First-principles data

orthorhombic Na3PtH4 in #63 by DFT (r2SCAN) => dNN(Pt–H) 1.65 Å, dNN(Na–H) 2.28 Å
triclinic C30H32N6NiO4P2S4 in #2 by r2SCAN+rVV10 => dNN(P–S) 2.00 Å, dNN(N–Ni) 2.13 Å